Simulation summary

When Ti2VWN2 (P4mm) (on the lattice of Ti2TaWN2) is calculated with LDA, the mean density of states in a window of roughly ±0.2 eV centred on EF is 0.728 states/eV per atom. We ran r²SCAN on CoBiS (Pmn2₁, #31) (biaxially strained by +2.25% in the (010) plane) and found that its mean density of states in a window of roughly ±0.2 eV centred on EF is 0.226 states/eV per atom, its total energy per atom referenced to zero strain is 10.40 meV per atom and its ⟨σ∥⟩ (tension positive) is 4.006 GPa. When MgHg₂SSe₂ (Immm, #71) is calculated with optB88-vdW, the mean density of states in a window of roughly ±0.2 eV centred on EF is 0.317 states/eV per atom. When MgZr₃N (Pmmm, #47) (under 4 GPa pressure) is calculated with OFR2, the mean density of states in a window of roughly ±0.2 eV centred on EF is 0.577 states/eV per atom.